DFT results

bare Cu(111) as against amorphous HfO2 with 6.7 × 10¹⁴ OH/cm², initial uptake of methoxo(methyl)bis(methylcyclopentadienyl)hafnium after the inhibitor trimethoxy(propyl)silane (100 Pa; a full layer wherever it stays), precursor at 10 Pa / transition-state theory on r²SCAN+rVV10 (no better than guessing on published processes) (remark: this method missed its lab check on sticking probabilities; first steps on ideal surfaces, not a film's selectivity; one patch of a glass that a learned potential made; the limits are for a further step that takes 1 s or no time; this approach missed its lab check on selectivity) / lower limit of log_10[R_uptake(Cu(111))/R_uptake(HfO2)] at 150 °C: 32.9 / upper estimate of log10 of the uptake rate on Cu(111) relative to HfO2 at 150 °C: 38.1